| Compound | Symmetry | Case | Theory | Result |
|---|---|---|---|---|
| Cd4Mg4SSe4Te3 | P1, #1 | - | DFT-r2SCAN | ρ_calc 5.578 g cm⁻³; average nearest-neighbour interatomic distance 2.731 Å; unit-cell edge length a 7.055 Å; b 8.107 Å; c lattice constant 8.144 Å; average nearest-neighbor distance at the 6-coordinate Cd site 2.923 Å |
| S12WY6 | R-3, #148 | -0.8% biaxial strain in the (0001) plane | DFT-r2SCAN | volume per atom 23.1 Å3/atom |
| GeSeTi | P4/nmm, #129 | - | DFT-PBEsol | unit-cell edge length a 3.570 Å; c lattice constant 7.801 Å; ρ_calc 6.664 g cm⁻³; average nearest-neighbour interatomic distance 2.630 Å |
| FePd12Pt3 | P4/mmm, #123 | at 10 GPa | DFT-PBEsol | N(E) within ~0.4 eV of EF 1.361 states/eV per atom; spin polarisation near the Fermi level -6.95 %; maximum atom-resolved spin moment 3.212 μ_B |